DFT results

- HfCoPd2 in P4/mmm: PBEsol compression modulus 203 GPa